DFT results

[HSE06 on r2SCAN geometries] amorphous InGaZnO4 generated with a cooling rate of 270 K/ps, O atom (bonded to 3 In and 1 Zn; 2.47 Å from the defect) at an O vacancy (charge +2; the missing O was bonded to 3 In and 1 Ga; nearest metals In at 2.2 Å, In at 2.3 Å, Ga at 2.3 Å, In at 2.7 Å and In at 3.4 Å) (remark: such values missed their lab check; a learned potential made the glass; the structure isn't a minimum in HSE06): ¹⁷O NMR quadrupolar coupling parameter C_Q = 3.14 MHz